DFT results

| crystal | space group | functional | remark | total energy minus that of the Cmc21 configuration in which 33% of pairs are unlike [meV atom⁻¹] |
|---|---|---|---|---|
| monoclinic AlAs3Ga2 | Cm, #8 | WC | doubtful: it includes the strain energy of another functional's geometry | 0.617 |